DFT results

We ran r²SCAN+rVV10 on the added Zr atom (originally bonded to 6 F) carrying 3 I (the surface has 3 F fewer) on β-phase ZrF$_{4}$(100) with a single added ZrF$_{4}$ unit (cell area 1.54 nm²) and found that its Bader charge q of the zirconium atom is 2.39 e, its Σq_Bader over the ligands is -1.42 e, its displacement of the Zr atom away from the surface is 0.29 Å, its shortest bond length between the Zr atom and the surface is 2.07 Å and its remaining back-bond count of the Zr atom to the surface is 3.